{"compound": "1T-PdSe₂", "method": "r2SCAN+rVV10", "average C_abs/V of a small sphere in water (λ = 700–1350 nm) [μm² per μm³]": 3.8, "average C_abs/V of a small sphere in water (λ = 400–700 nm) [μm² per μm³]": 13.1}